DFT results

We ran LDA on a neutral Ag vacancy in Mg3Pd2Ag3 in P-62m (24-atom cell, from the pure elements) (remark: doubtful: it includes the strain energy of another functional's geometry) and found that its formation energy is 1.13 eV. When substitutional Cu on the Mn site (Cu_{Mn}) in Sc2MnS4 in C2/m (substitution level 1/4) is calculated with HSE06, the substitution energy is 2.63 eV. We ran LDA on a (010) slab of Ag3Al5 in Cm (d_slab = 4.4 Å) and found that its work function is 4.53 eV. When Hf4ZrC2N3 in C2/m is calculated with r²SCAN, the lattice constant a is 10.74 Å, the lattice constant b is 3.243 Å, the lattice constant c is 7.953 Å, the density is 11.98 g/cm³, the mean distance to the nearest neighbour is 2.262 Å and the β of the conventional cell is 119.3 °. When MgGa2GeN4 in Pmm2 is calculated with HSE06, the calculated band gap is 2.35 eV. When a (001) slab of Co4CuSe8 in F-43m (d_slab = 14.6 Å) is calculated with vdW-DF3-opt2 (remark: doubtful: it includes the strain energy of another functional's geometry), the surface energy is 0.56 J/m². When AuSn4 in I4_1/a is calculated with optB86b-vdW (remark: doubtful: it includes the strain energy of another functional's geometry), the formation energy is -0.08 eV per atom. In the lab, AuSn4 (phase not stated) shows a formation enthalpy of -9.25 kcal/mol (298.15 K). When a (110) slab of Ta5W4Al in P4/mmm (d_slab = 4.6 Å) is calculated with HSE06, the density of states within about 0.2 eV of the Fermi level is 0.908 states/eV per atom.